Q: What does transition-state theory with Eckart tunneling on ωB97M-V//ωB97X-D3(BJ) give for the gas-phase abstraction Sc(acac)3 + CH3 → Sc(CH3C(O)CHC(CH2)O)(acac)2 + CH4 (acac: acetylacetonate) (remark: not checked against measurements)?
A: The log10 of the fraction of collisions leading to reaction at 100 °C (high-pressure limit) is -8.7, the log10 of the fraction of collisions leading to reaction at 200 °C (high-pressure limit) is -7.9, the log10 of the fraction of collisions leading to reaction at 300 °C (high-pressure limit) is -7.3 and the log10 of the fraction of collisions leading to reaction at 400 °C (high-pressure limit) is -6.8.

Task: estimate the transition-state theory with Eckart tunneling on ωB97M-V//ωB97X-D3(BJ) result for the homogeneous gas-phase protolytic reaction between WF5I and HI producing WF4I2 and HF (remark: this method missed its lab check on rates; part of the path wasn't followed, so the barrier may be higher).
Answer: log10 of the fraction of collisions leading to reaction at 100 °C (high-pressure limit) -19.1, log10 of the fraction of collisions leading to reaction at 200 °C (high-pressure limit) -16.0, log10 of the fraction of collisions leading to reaction at 300 °C (high-pressure limit) -13.9 and log10 of the fraction of collisions leading to reaction at 400 °C (high-pressure limit) -12.4

Q: What does transition-state theory with Eckart tunneling on ωB97M-V//ωB97X-D3(BJ) give for the gas-phase protolysis Pt(MeCp)(CH3)(OH)2 + H2O → Pt(MeCp)(OH)3 + CH4 (remark: this method missed its lab check on rates)?
A: The log10 of the fraction of collisions leading to reaction at 100 °C (high-pressure limit) is -33.1, the log10 of the fraction of collisions leading to reaction at 200 °C (high-pressure limit) is -27.2, the log10 of the fraction of collisions leading to reaction at 300 °C (high-pressure limit) is -23.3 and the log10 of the fraction of collisions leading to reaction at 400 °C (high-pressure limit) is -20.6.

Task: estimate the transition-state theory with Eckart tunneling on ωB97M-V//ωB97X-D3(BJ) result for Ti(CH3CH(CH3)O)4 + SiH4 → Ti(CH3CH(CH3)O)3(SiH3) + CH3CH(CH3)OH (silylation, gas phase) (remark: not checked against measurements).
Answer: log10 of the fraction of collisions leading to reaction at 100 °C (high-pressure limit) -26.6, log10 of the fraction of collisions leading to reaction at 200 °C (high-pressure limit) -21.9, log10 of the fraction of collisions leading to reaction at 300 °C (high-pressure limit) -18.8 and log10 of the fraction of collisions leading to reaction at 400 °C (high-pressure limit) -16.5

Task: estimate the transition-state theory with Eckart tunneling on ωB97M-V//ωB97X-D3(BJ) result for the gas-phase ligand exchange Cu(dmap)2 + Al(CH3)2Cl → Cu(dmap)Cl + Al(dmap)(CH3)2 (dmap: 1-dimethylamino-2-propoxide) (remark: not checked against measurements; in ωB97M-V at 300 °C it's limited by collisions, so only an upper bound; overstated, as the saddle lies below the reactants; the pair may be trapped as a complex).
Answer: log10 of the fraction of collisions leading to reaction at 100 °C (high-pressure limit) 0.0, log10 of the fraction of collisions leading to reaction at 200 °C (high-pressure limit) 0.0, log10 of the fraction of collisions leading to reaction at 300 °C (high-pressure limit) 0.0 and log10 of the fraction of collisions leading to reaction at 400 °C (high-pressure limit) -0.2

Task: estimate the transition-state theory with Eckart tunneling on ωB97M-V//ωB97X-D3(BJ) result for the homogeneous gas-phase protolytic reaction between SiHCl2CH3 and HCl producing SiHCl3 and CH4 (remark: this method missed its lab check on rates).
Answer: log10 of the fraction of collisions leading to reaction at 100 °C (high-pressure limit) -30.2, log10 of the fraction of collisions leading to reaction at 200 °C (high-pressure limit) -24.7, log10 of the fraction of collisions leading to reaction at 300 °C (high-pressure limit) -21.1 and log10 of the fraction of collisions leading to reaction at 400 °C (high-pressure limit) -18.6

Task: estimate the transition-state theory with Eckart tunneling on ωB97M-V//ωB97X-D3(BJ) result for the exchange reaction SnH3Cl(g) + SiH4(g) → SnH4(g) + SiH3Cl(g) (remark: not checked against measurements).
Answer: log10 of the fraction of collisions leading to reaction at 100 °C (high-pressure limit) -25.0, log10 of the fraction of collisions leading to reaction at 200 °C (high-pressure limit) -20.4, log10 of the fraction of collisions leading to reaction at 300 °C (high-pressure limit) -17.3 and log10 of the fraction of collisions leading to reaction at 400 °C (high-pressure limit) -15.1

Task: estimate the transition-state theory with Eckart tunneling on ωB97M-V//ωB97X-D3(BJ) result for the homogeneous gas-phase protolytic reaction between SiH3N(CH3)2 and H2O2 producing SiH3OOH and HN(CH3)2 (remark: this method missed its lab check on rates).
Answer: log10 of the fraction of collisions leading to reaction at 100 °C (high-pressure limit) -11.2, log10 of the fraction of collisions leading to reaction at 200 °C (high-pressure limit) -10.0, log10 of the fraction of collisions leading to reaction at 300 °C (high-pressure limit) -9.1 and log10 of the fraction of collisions leading to reaction at 400 °C (high-pressure limit) -8.5

Q: What does transition-state theory with Eckart tunneling on ωB97M-V//ωB97X-D3(BJ) give for the gas-phase protolysis NbCp(CO)4 + HI → NbI(CO)4 + CpH (remark: this method missed its lab check on rates)?
A: The log10 of the fraction of collisions leading to reaction at 100 °C (high-pressure limit) is -21.8, the log10 of the fraction of collisions leading to reaction at 200 °C (high-pressure limit) is -18.2, the log10 of the fraction of collisions leading to reaction at 300 °C (high-pressure limit) is -15.8 and the log10 of the fraction of collisions leading to reaction at 400 °C (high-pressure limit) is -14.2.

Q: What does transition-state theory with Eckart tunneling on ωB97M-V//ωB97X-D3(BJ) give for the exchange reaction PtCl2(CO)2(g) + GeH4(g) → PtHCl(CO)2(g) + GeH3Cl(g) (remark: not checked against measurements)?
A: The log10 of the fraction of collisions leading to reaction at 100 °C (high-pressure limit) is -17.9, the log10 of the fraction of collisions leading to reaction at 200 °C (high-pressure limit) is -15.0, the log10 of the fraction of collisions leading to reaction at 300 °C (high-pressure limit) is -13.1 and the log10 of the fraction of collisions leading to reaction at 400 °C (high-pressure limit) is -11.7.

Q: What does transition-state theory with Eckart tunneling on ωB97M-V//ωB97X-D3(BJ) give for gas-phase protolytic ligand exchange between RhCl(PF3)2 and (CH3)2NNH2 forming Rh(CH3N(CH3)NH)(PF3)2 and HCl (remark: this method missed its lab check on rates; overstated, as the saddle lies below the reactants; the pair may be trapped as a complex)?
A: The log10 of the fraction of collisions leading to reaction at 100 °C (high-pressure limit) is -0.7, the log10 of the fraction of collisions leading to reaction at 200 °C (high-pressure limit) is -1.9, the log10 of the fraction of collisions leading to reaction at 300 °C (high-pressure limit) is -2.8 and the log10 of the fraction of collisions leading to reaction at 400 °C (high-pressure limit) is -3.4.

Task: estimate the transition-state theory with Eckart tunneling on ωB97M-V//ωB97X-D3(BJ) result for the exchange reaction Ti(CH3)Cl3(g) + Al(C2H5)3(g) → Ti(C2H5)Cl3(g) + Al(C2H5)2(CH3)(g) (remark: not checked against measurements).
Answer: log10 of the fraction of collisions leading to reaction at 100 °C (high-pressure limit) -8.9, log10 of the fraction of collisions leading to reaction at 200 °C (high-pressure limit) -8.5, log10 of the fraction of collisions leading to reaction at 300 °C (high-pressure limit) -8.2 and log10 of the fraction of collisions leading to reaction at 400 °C (high-pressure limit) -8.0

Task: estimate the transition-state theory with Eckart tunneling on ωB97M-V//ωB97X-D3(BJ) result for the exchange reaction SiH3N(CH3)2(g) + TiCl4(g) → SiH2ClN(CH3)2(g) + TiHCl3(g) (remark: not checked against measurements).
Answer: log10 of the fraction of collisions leading to reaction at 100 °C (high-pressure limit) -13.7, log10 of the fraction of collisions leading to reaction at 200 °C (high-pressure limit) -12.2, log10 of the fraction of collisions leading to reaction at 300 °C (high-pressure limit) -11.3 and log10 of the fraction of collisions leading to reaction at 400 °C (high-pressure limit) -10.6

Q: What does transition-state theory with Eckart tunneling on ωB97M-V//ωB97X-D3(BJ) give for the gas-phase protolysis BH(CH3)2 + H2 → BH2CH3 + CH4 (remark: this method missed its lab check on rates)?
A: The log10 of the fraction of collisions leading to reaction at 100 °C (high-pressure limit) is -17.9, the log10 of the fraction of collisions leading to reaction at 200 °C (high-pressure limit) is -15.0, the log10 of the fraction of collisions leading to reaction at 300 °C (high-pressure limit) is -13.1 and the log10 of the fraction of collisions leading to reaction at 400 °C (high-pressure limit) is -11.7.

Q: What does transition-state theory with Eckart tunneling on ωB97M-V//ωB97X-D3(BJ) give for the gas-phase protonolysis MoOF4 + (CH3)3CNH2 → MoO((CH3)3CNH)F3 + HF (remark: this method missed its lab check on rates)?
A: The log10 of the fraction of collisions leading to reaction at 100 °C (high-pressure limit) is -9.0, the log10 of the fraction of collisions leading to reaction at 200 °C (high-pressure limit) is -8.3, the log10 of the fraction of collisions leading to reaction at 300 °C (high-pressure limit) is -7.9 and the log10 of the fraction of collisions leading to reaction at 400 °C (high-pressure limit) is -7.5.

Q: What does transition-state theory with Eckart tunneling on ωB97M-V//ωB97X-D3(BJ) give for the gas-phase protonolysis MoOCl3 + CH3CH(CH3)OH → MoO(CH3CH(CH3)O)Cl2 + HCl (remark: this method missed its lab check on rates; overstated, as the saddle lies below the reactants)?
A: The log10 of the fraction of collisions leading to reaction at 100 °C (high-pressure limit) is -3.5, the log10 of the fraction of collisions leading to reaction at 200 °C (high-pressure limit) is -4.2, the log10 of the fraction of collisions leading to reaction at 300 °C (high-pressure limit) is -4.6 and the log10 of the fraction of collisions leading to reaction at 400 °C (high-pressure limit) is -4.9.

Q: What does transition-state theory with Eckart tunneling on ωB97M-V//ωB97X-D3(BJ) give for O + Zn(C2H5)2 → OH + Zn(C2H4)(C2H5) (abstraction, gas phase) (remark: in ωB97M-V at 300 °C it's limited by collisions, so only an upper bound; overstated, as the saddle lies below the reactants; the pair may be trapped as a complex)?
A: The log10 of the fraction of collisions leading to reaction at 100 °C (high-pressure limit) is 0.0, the log10 of the fraction of collisions leading to reaction at 200 °C (high-pressure limit) is 0.0, the log10 of the fraction of collisions leading to reaction at 300 °C (high-pressure limit) is 0.0 and the log10 of the fraction of collisions leading to reaction at 400 °C (high-pressure limit) is 0.0.

Task: estimate the transition-state theory with Eckart tunneling on ωB97M-V//ωB97X-D3(BJ) result for the gas-phase oxidative addition TaHCp2 + NH3 → TaH2(NH2)Cp2 (remark: this method missed its lab check on rates; needs a change of spin, so may be far slower; another path, which needs no crossing of spins, may set the rate; may be far slower at low pressure; strong spin-orbit coupling is left out).
Answer: log10 of the per-collision reaction probability for the singlet pathway at 100 °C in the high-pressure limit -9.7, log10 of the per-collision reaction probability for the singlet pathway at 200 °C in the high-pressure limit -8.7, log10 of the per-collision reaction probability for the singlet pathway at 300 °C in the high-pressure limit -8.0 and log10 of the per-collision reaction probability for the singlet pathway at 400 °C in the high-pressure limit -7.5

Q: What does transition-state theory with Eckart tunneling on ωB97M-V//ωB97X-D3(BJ) give for the gas-phase silylation BBr3 + Si2Cl6 → BBr2SiCl3 + SiBrCl3 (remark: not checked against measurements)?
A: The log10 of the fraction of collisions leading to reaction at 100 °C (high-pressure limit) is -39.4, the log10 of the fraction of collisions leading to reaction at 200 °C (high-pressure limit) is -32.4, the log10 of the fraction of collisions leading to reaction at 300 °C (high-pressure limit) is -27.9 and the log10 of the fraction of collisions leading to reaction at 400 °C (high-pressure limit) is -24.6.

Q: What does transition-state theory with Eckart tunneling on ωB97M-V//ωB97X-D3(BJ) (ωB97X-V for some structures) give for the homogeneous gas-phase ligand metathesis MoF5 + SiH3N(CH3)2 → Mo(N(CH3)2)F4 + SiH3F (remark: not checked against measurements; overstated, as the saddle lies below the reactants)?
A: The log10 of the fraction of collisions leading to reaction at 100 °C (high-pressure limit) is 0.0, the log10 of the fraction of collisions leading to reaction at 200 °C (high-pressure limit) is -0.6, the log10 of the fraction of collisions leading to reaction at 300 °C (high-pressure limit) is -1.6 and the log10 of the fraction of collisions leading to reaction at 400 °C (high-pressure limit) is -2.3.

Task: estimate the transition-state theory with Eckart tunneling on ωB97M-V//ωB97X-D3(BJ) result for the homogeneous gas-phase protolytic reaction between W(CH3O)Br4 and CH3OH producing W(CH3O)2Br3 and HBr (remark: this method missed its lab check on rates; overstated, as the saddle lies below the reactants; strong spin-orbit coupling is left out).
Answer: log10 of the fraction of collisions leading to reaction at 100 °C (high-pressure limit) -3.4, log10 of the fraction of collisions leading to reaction at 200 °C (high-pressure limit) -4.0, log10 of the fraction of collisions leading to reaction at 300 °C (high-pressure limit) -4.3 and log10 of the fraction of collisions leading to reaction at 400 °C (high-pressure limit) -4.5

Q: What does transition-state theory with Eckart tunneling on ωB97M-V//ωB97X-D3(BJ) give for the homogeneous gas-phase protolytic reaction between RuCl2(CO)3 and HCOOH producing Ru(HCOO)Cl(CO)3 and HCl (remark: this method missed its lab check on rates; overstated, as the saddle lies below the reactants)?
A: The log10 of the fraction of collisions leading to reaction at 100 °C (high-pressure limit) is -0.7, the log10 of the fraction of collisions leading to reaction at 200 °C (high-pressure limit) is -1.7, the log10 of the fraction of collisions leading to reaction at 300 °C (high-pressure limit) is -2.4 and the log10 of the fraction of collisions leading to reaction at 400 °C (high-pressure limit) is -2.9.

Q: What does transition-state theory with Eckart tunneling on ωB97M-V//ωB97X-D3(BJ) give for the gas-phase protolysis Rh(MeCp)(chd) + CH3OH → Rh(CH3O)(chd) + MeCpH (MeCpH: 1-methylcyclopentadiene, chd: 1,3-cyclohexadiene) (remark: this method missed its lab check on rates)?
A: The log10 of the fraction of collisions leading to reaction at 100 °C (high-pressure limit) is -24.1, the log10 of the fraction of collisions leading to reaction at 200 °C (high-pressure limit) is -19.8, the log10 of the fraction of collisions leading to reaction at 300 °C (high-pressure limit) is -17.1 and the log10 of the fraction of collisions leading to reaction at 400 °C (high-pressure limit) is -15.3.

Task: estimate the transition-state theory with Eckart tunneling on ωB97M-V//ωB97X-D3(BJ) result for the exchange reaction SiH2I2(g) + Ga(CH3)3(g) → SiHI2CH3(g) + GaH(CH3)2(g) (remark: not checked against measurements).
Answer: log10 of the fraction of collisions leading to reaction at 100 °C (high-pressure limit) -18.3, log10 of the fraction of collisions leading to reaction at 200 °C (high-pressure limit) -15.7, log10 of the fraction of collisions leading to reaction at 300 °C (high-pressure limit) -14.0 and log10 of the fraction of collisions leading to reaction at 400 °C (high-pressure limit) -12.8